Calculated properties

Ta2Nb3P5 (C2/m)
functional: DFT-PBEsol
energy of formation: -0.64 eV per atom

rhombohedral BiSe2Tl (R-3m), ε_biax = +1% in the (0001) plane
functional: DFT-PBEsol
remark: without LO-TO splitting
top optical phonon: 142 cm⁻¹